First-principles data

Boltzmann equation in PET-OMat, on a structure that the potential relaxed and DFT didn't, with Mg's mass set to 54.9 run on Mg3As2O8 [I-4], temperature: 300, mass of: Mg, mass: 54.9 finished: direction-averaged lattice thermal conductivity κ_lat at 300 K from the phonon BTE with a machine learning potential and one element's atomic mass altered = 2.71 W/(m K), phonon thermal conductivity κph in the best heat-conducting direction at 300 K with the mass of one atomic species altered (Boltzmann transport, machine learning interatomic potential) = 3.11 W/(m K), smallest eigenvalue of κ_lat (MLIP, phonon BTE, T = 300 K, one element's mass altered) = 1.91 W/(m K), ratio of maximum to minimum directional lattice thermal conductivity at 300 K from the Boltzmann transport equation with a machine learning potential and a modified atomic mass for one element = 1.63, average isotopically pure lattice thermal conductivity at 300 K (BTE, machine-learning potential, atomic mass of one element changed) = 2.72 W/(m K), mean relative phonon linewidth at 300 K (BTE, machine-learning potential, one element's mass changed) = 2.49 %
Boltzmann equation in PET-OMat, on a structure that the potential relaxed and DFT didn't, with Li's mass set to 63.5 run on LiMnVO4 [Cmcm], temperature: 300, mass of: Li, mass: 63.5 finished: direction-averaged lattice thermal conductivity κ_lat at 300 K from the phonon BTE with a machine learning potential and one element's atomic mass altered = 2.81 W/(m K), phonon thermal conductivity κph in the best heat-conducting direction at 300 K with the mass of one atomic species altered (Boltzmann transport, machine learning interatomic potential) = 3.27 W/(m K), smallest eigenvalue of κ_lat (MLIP, phonon BTE, T = 300 K, one element's mass altered) = 2.10 W/(m K), ratio of maximum to minimum directional lattice thermal conductivity at 300 K from the Boltzmann transport equation with a machine learning potential and a modified atomic mass for one element = 1.56, average isotopically pure lattice thermal conductivity at 300 K (BTE, machine-learning potential, atomic mass of one element changed) = 2.85 W/(m K), mean relative phonon linewidth at 300 K (BTE, machine-learning potential, one element's mass changed) = 5.38 %
Boltzmann equation in PET-OMAD, on a structure that the potential relaxed and DFT didn't, with W's mass set to 92.9 run on ZnWO4 [P2/c], temperature: 300, mass of: W, mass: 92.9 finished: direction-averaged lattice thermal conductivity κ_lat at 300 K from the phonon BTE with a machine learning potential and one element's atomic mass altered = 4.42 W/(m K), phonon thermal conductivity κph in the best heat-conducting direction at 300 K with the mass of one atomic species altered (Boltzmann transport, machine learning interatomic potential) = 6.33 W/(m K), smallest eigenvalue of κ_lat (MLIP, phonon BTE, T = 300 K, one element's mass altered) = 2.85 W/(m K), ratio of maximum to minimum directional lattice thermal conductivity at 300 K from the Boltzmann transport equation with a machine learning potential and a modified atomic mass for one element = 2.22, average isotopically pure lattice thermal conductivity at 300 K (BTE, machine-learning potential, atomic mass of one element changed) = 4.45 W/(m K), mean relative phonon linewidth at 300 K (BTE, machine-learning potential, one element's mass changed) = 2.64 %
Boltzmann equation in PET-MAD, on a structure that the potential relaxed and DFT didn't, with Y's mass set to 45 run on Y3Al5O12 [Ia-3d], temperature: 300, mass of: Y, mass: 45.0 finished: direction-averaged lattice thermal conductivity κ_lat at 300 K from the phonon BTE with a machine learning potential and one element's atomic mass altered = 12.15 W/(m K), phonon thermal conductivity κph in the best heat-conducting direction at 300 K with the mass of one atomic species altered (Boltzmann transport, machine learning interatomic potential) = 12.15 W/(m K), smallest eigenvalue of κ_lat (MLIP, phonon BTE, T = 300 K, one element's mass altered) = 12.15 W/(m K), ratio of maximum to minimum directional lattice thermal conductivity at 300 K from the Boltzmann transport equation with a machine learning potential and a modified atomic mass for one element = 1.00, average isotopically pure lattice thermal conductivity at 300 K (BTE, machine-learning potential, atomic mass of one element changed) = 12.16 W/(m K), mean relative phonon linewidth at 300 K (BTE, machine-learning potential, one element's mass changed) = 0.99 %